Computed values

low-density amorphous InGaZnO4 (4.75 g/cm³), Ga atom (bonded to 4 O; 3.82 Å from the defect) at an O vacancy (charge 0; the missing O was bonded to 1 In and 2 Ga; nearest metals Ga at 1.5 Å, In at 1.9 Å, Ga at 2.7 Å, Zn at 3.2 Å and Zn at 3.3 Å) by LAK on r²SCAN geometries (remark: such values missed their lab check; a learned potential made the glass; the sign means little, as η is near 1) -> ⁷¹Ga NMR quadrupolar coupling parameter C_Q 13.9 MHz